Ta3W (P4/mmm) / PET-MAD-S 1.6 (machine-learned potential) / Debye temperature from elastic constants 205.0 K
(001)-oriented cotunnite-type MnF2 surface, 3.4 Å thick film / HSE (remark: not the ground state) / avg. NN distance r_NN 2.061 Å / film thickness (nucleus to nucleus) 1.873 Å / minimum atomic pair distance r_min 2.061 Å